Computed values

| formula | case | functional | remark | s-projected atomic spin population (PAW sphere) [electrons] | p-projected spin density integrated over the atomic PAW sphere [electrons] | d spin density integrated over the atom's PAW sphere [electrons] |
|---|---|---|---|---|---|---|
| InGaZnO4 (amorphous, quench rate = 270 K/ps) | In atom (neighbours O at 2.06, 2.11, 2.20, 2.20, 2.44 and 2.45 Å; nearest metal Zn at 2.98 Å; 2.29 Å from the defect) at an O vacancy (charge +1; the missing O was bonded to 1 In, 1 Ga and 2 Zn; nearest metals Ga at 1.8 Å, Zn at 2.1 Å, In at 2.3 Å, Zn at 2.7 Å and Ga at 3.5 Å) | HSE06 on r2SCAN geometries | a learned potential made the glass; it may ionize in a larger cell; this form is never the stable one in HSE06 | 0.005 | 0.005 | 0.001 |